DFT results

At the SOGGA level, RbBrF2 (R-3m) shows an average electron effective mass of 1.07 m_0.